Computed values

Al$_6$C$_3$N$_2$ (space group R$\bar{3}$m, rhombohedral), C antisite on the Al site, 6c site (0, 0, 0.19), most favorable growth conditions for this defect | r2SCAN with HSE06 band edges (remark: further charges may be stable) | E$_{form}$ at the VBM (q = +1): 1.86 eV
GeS2 (space group I-42d), Ho on Ge's site, in the growth that favours it most | r2SCAN with HSE06 band edges | E$_{form}$ at the VBM (q = +3): 0.31 eV | E$_{form}$ at the VBM (q = 0): 2.72 eV
barium tetragermanate (BaGe$_4$O$_9$) (space group P321, trigonal), C replacing O, Wyckoff position 6g (0.25, 0.51, 0.33), chemical potential limit giving the lowest defect formation energy | r2SCAN with HSE06 band edges (remark: further charges may be stable; The perfect crystal gains by a distortion that a defect or a carrier set off in another calculation, so it is probably unstable at 0 K, and these numbers are for the undistorted form) | E$_{form}$ at the VBM (q = +4): -5.54 eV | E$_{form}$ at the VBM (q = +3): -3.08 eV | E$_{form}$ at the VBM (q = +2): -1.19 eV | E$_{form}$ at the VBM (q = +1): 1.50 eV
BaSb$_2$B$_2$O$_7$ (space group R32, rhombohedral), Sn replacing Sb, at the allowed chemical potentials that minimize its formation energy | r2SCAN with HSE06 band edges | E$_{form}$ at the VBM (q = +1): 1.06 eV
ferroelectric lithium tantalate (space group R3c, rhombohedral), Hf replacing Li, at the allowed chemical potentials that minimize its formation energy | r2SCAN with HSE06 band edges (remark: further charges may be stable) | E$_{form}$ at the VBM (q = +3): -11.73 eV | E$_{form}$ at the VBM (q = +2): -6.85 eV
potassium triniobate (KNb$_3$O$_8$) (space group Cmcm, orthorhombic), Ni replacing Nb, at (0, 0.37, 0.06), Wyckoff 8f, defect E$_{form}$ minimized over allowed chemical potentials | r2SCAN with HSE06 band edges (remark: further charges may be stable) | E$_{form}$ at the VBM (q = +3): 0.07 eV | E$_{form}$ at the VBM (q = +2): 0.59 eV | E$_{form}$ at the VBM (q = +1): 1.88 eV | E$_{form}$ at the VBM (q = 0): 3.77 eV | E$_{form}$ at the VBM (q = -1): 5.78 eV | E$_{form}$ at the VBM (q = -2): 8.43 eV
KNaLaNbO5 (space group P4/nmm), Ba on K's site, in the growth that favours it most | r2SCAN with HSE06 band edges (remark: further charges may be stable) | E$_{form}$ at the VBM (q = 0): 0.59 eV
calcite-type indium orthoborate (space group R$\bar{3}$c, rhombohedral), In interstitial, at the allowed chemical potentials that minimize its formation energy | r2SCAN with HSE06 band edges (remark: further charges may be stable) | E$_{form}$ at the VBM (q = +2): -0.82 eV
As2TeSe2 (space group C2/m), Te on As's site, site 4i at 0.12 0 0.43, in the growth that favours it most | r2SCAN+rVV10 with HSE06 band edges | E$_{form}$ at the VBM (q = +1): 0.06 eV | E$_{form}$ at the VBM (q = 0): 0.84 eV | E$_{form}$ at the VBM (q = -1): 1.30 eV
CaWO4 (space group I41/a), Nb on W's site, in the growth that favours it most | r2SCAN with HSE06 band edges (remark: further charges may be stable) | E$_{form}$ at the VBM (q = 0): 1.68 eV | E$_{form}$ at the VBM (q = -1): 3.15 eV
ZrMgN$_2$ (space group I4$_1$/amd, tetragonal), Nb replacing Zr, at the allowed chemical potentials that minimize its formation energy | r2SCAN with HSE06 band edges | E$_{form}$ at the VBM (q = +1): -1.38 eV | E$_{form}$ at the VBM (q = 0): 0.22 eV
silver ditungstate (Ag$_2$W$_2$O$_7$) (space group P$\bar{1}$, triclinic), W vacancy, 2i site, fractional coordinates 0.23, 0.25, 0.72, in equilibrium with the competing phases the host would decompose into | r2SCAN with HSE06 band edges | E$_{form}$ at the VBM (q = -1): 5.40 eV | E$_{form}$ at the VBM (q = -2): 6.14 eV | E$_{form}$ at the VBM (q = -3): 8.74 eV | E$_{form}$ at the VBM (q = -5): 13.90 eV
Zr3GeO8 (space group I-42m), N on O's site, site 8i at 0.21 0.21 0.41, in the growth that favours it most | r2SCAN with HSE06 band edges (remark: further charges may be stable) | E$_{form}$ at the VBM (q = +2): -0.27 eV
La$_4$N$_2$Se$_3$ (space group C2/c, monoclinic), As replacing Se, at (0.12, 0.13, 0.54), Wyckoff 8f, defect E$_{form}$ minimized over allowed chemical potentials | r2SCAN+rVV10 with HSE06 band edges | E$_{form}$ at the VBM (q = 0): 1.29 eV
silver metagermanate (Ag$_2$GeO$_3$) (space group P2$_1$2$_1$2$_1$, orthorhombic), Al replacing Ge, Δμ from equilibrium with the host's decomposition products | r2SCAN with HSE06 band edges (remark: further charges may be stable) | E$_{form}$ at the VBM (q = 0): 1.16 eV | E$_{form}$ at the VBM (q = -1): 1.68 eV
ferroelectric orthorhombic zirconium oxide, Ni replacing Zr, at the allowed chemical potentials that minimize its formation energy | r2SCAN with HSE06 band edges (remark: further charges may be stable) | E$_{form}$ at the VBM (q = +2): 0.53 eV | E$_{form}$ at the VBM (q = +1): 1.64 eV
Ba2GaGeN (space group P21/m), Ge on N's site, in the growth that favours it most | r2SCAN+rVV10 with HSE06 band edges | E$_{form}$ at the VBM (q = 0): 1.89 eV | E$_{form}$ at the VBM (q = -1): 2.24 eV
Ba$_2$Si$_5$N$_8$ (space group Pmn2$_1$, orthorhombic), Tb replacing Ba, 2a site (0, 0.14, 0.37), most favorable growth conditions for the defect | r2SCAN with HSE06 band edges (remark: further charges may be stable) | E$_{form}$ at the VBM (q = +1): -1.59 eV
SrZrO3 (space group Pnma), N on O's site, site 8d at 0.21 0.54 0.71, in the growth that favours it most | r2SCAN with HSE06 band edges (remark: further charges may be stable) | E$_{form}$ at the VBM (q = +1): 0.38 eV
post-titanite CaGe$_2$O$_5$, Ca vacancy, at the allowed chemical potentials that minimize its formation energy | r2SCAN with HSE06 band edges | E$_{form}$ at the VBM (q = +4): 0.79 eV
SnBiSbO$_6$ (space group P312, trigonal), Nb replacing Sn, at the allowed chemical potentials that minimize its formation energy | r2SCAN with HSE06 band edges (remark: further charges may be stable) | E$_{form}$ at the VBM (q = +1): -1.55 eV | E$_{form}$ at the VBM (q = 0): 1.02 eV | E$_{form}$ at the VBM (q = -1): 4.18 eV
orthorhombic barium titanium oxide, La replacing Ba, at the allowed chemical potentials that minimize its formation energy | r2SCAN with HSE06 band edges (remark: further charges may be stable; By its imaginary polar vibration the perfect crystal would distort at 0 K, and these numbers are for the undistorted form) | E$_{form}$ at the VBM (q = +1): -3.29 eV
ordered AgIn$_{0.5}$Al$_{0.5}$O$_2$ (space group P$\bar{3}$m1, trigonal), In antisite on the Al site, Δμ from equilibrium with the host's decomposition products | r2SCAN with HSE06 band edges (remark: Its formation energy is below zero at every Fermi level, so either the crystal takes up this defect in bulk, or a competing phase that would limit it isn't listed) | E$_{form}$ at the VBM (q = 0): -0.81 eV
GaCuLa$_2$Se$_5$ (space group Cmc2$_1$, orthorhombic), Gd replacing La, 4a site (0, 0.12, 0), most favorable growth conditions for the defect | r2SCAN+rVV10 with HSE06 band edges | E$_{form}$ at the VBM (q = 0): 0.25 eV
Cd(CH$_4$N$_2$S)$_2$(SCN)$_2$·2H$_2$O (space group P$\bar{1}$, triclinic), Gd replacing Cd, Δμ from equilibrium with the host's decomposition products | r2SCAN+rVV10 with HSE06 band edges | E$_{form}$ at the VBM (q = +1): -0.54 eV | E$_{form}$ at the VBM (q = 0): 2.52 eV | E$_{form}$ at the VBM (q = -1): 4.69 eV
Ti$_7$Zr$_5$O$_{24}$ (space group Pc, monoclinic), vanadium replacing Zr, 2a site (0, 0.08, 0), most favorable growth conditions for the defect | r2SCAN with HSE06 band edges (remark: further charges may be stable; Its formation energy is below zero at every Fermi level, so either the crystal takes up this defect in bulk, or a competing phase that would limit it isn't listed) | E$_{form}$ at the VBM (q = +1): -3.11 eV | E$_{form}$ at the VBM (q = 0): -0.23 eV | E$_{form}$ at the VBM (q = -1): 3.21 eV | E$_{form}$ at the VBM (q = -2): 7.43 eV | E$_{form}$ at the VBM (q = -3): 13.13 eV
W$_3$ZrFr$_2$O$_{12}$ (space group C2, monoclinic), Nb replacing Zr, at the allowed chemical potentials that minimize its formation energy | r2SCAN with HSE06 band edges (remark: further charges may be stable) | E$_{form}$ at the VBM (q = +1): -3.90 eV
Mg2HgCdS4 (space group I-42m), N on S's site, in the growth that favours it most | r2SCAN with HSE06 band edges | E$_{form}$ at the VBM (q = 0): 4.38 eV
Sn$_2$BaO$_3$ (space group C2/c, monoclinic), Sb replacing Sn, at the allowed chemical potentials that minimize its formation energy | r2SCAN with HSE06 band edges (remark: further charges may be stable) | E$_{form}$ at the VBM (q = +1): -0.14 eV
MgBeSe2 (space group I-42d), interstitial Mg, in the growth that favours it most | r2SCAN with HSE06 band edges (remark: further charges may be stable) | E$_{form}$ at the VBM (q = +2): -1.30 eV | E$_{form}$ at the VBM (q = +1): 1.11 eV | E$_{form}$ at the VBM (q = 0): 3.52 eV
Ga$_2$Ba$_4$O$_7$ (space group P2$_1$/c, monoclinic), C replacing O, 2a site (0, 0, 0), most favorable growth conditions for the defect | r2SCAN with HSE06 band edges | E$_{form}$ at the VBM (q = +4): -6.49 eV | E$_{form}$ at the VBM (q = +3): -3.91 eV | E$_{form}$ at the VBM (q = +2): -2.18 eV
zinc(II) oxide (ZnO) (space group P6$_3$mc, hexagonal), Cl replacing O, 2b site (1/3, 2/3, 0.29), under the growth conditions most favorable for the defect | r2SCAN with HSE06 band edges (remark: further charges may be stable) | E$_{form}$ at the VBM (q = 0): 0.71 eV